Crystal  System  Method  Remark  Result
slab model of the orthorhombic Pca21 ZrO$_2$ (011) surface (free-standing, 8 cation layers)  polar axis c, 1×2 cell, with 3 × (F⁻ added on the positive face and O replaced by F on the negative face) per 76 Å² cell  PBEsol on r²SCAN+rVV10 geometries  not checked against measurements  polymorph energy of the bulk from which the slab was cut, measured from the monoclinic (P21/c) bulk 52.3 meV per cation
a free-standing (111) film of 8 cation layers cut from polar orthorhombic (Pca21) HfO2  polar axis c, in-plane lattice relaxed, with areas as cut, bare  LDA on r²SCAN+rVV10 geometries  not checked against measurements  polymorph energy of the bulk from which the slab was cut, measured from the monoclinic (P21/c) bulk 48.6 meV per cation; vacuum level offset ΔE$_{vac}$ (positive polar face minus negative polar face) -3.46 eV